Calculated properties

1. Hf2ZrCN2 (P-3m1): optB88-vdW theoretical band gap 0.00 eV
2. TiGe<sub>2</sub>O<sub>6</sub> (C2), (0 0 1) face, 11.7 Å thick film: optB88-vdW electron affinity 5.16 eV
3. Al<sub>2</sub>Cu intermetallic (P2/m), In incorporated on the Al sublattice (next to 8 Al and 4 Cu), 1 out of 24: DFT (PBEsol) substitution energy 0.94 eV
4. monoclinic NaOH (P2<sub>1</sub>/m), (0 1 0) face, 8.4 Å thick film: DFT (PBE) ionization energy 4.09 eV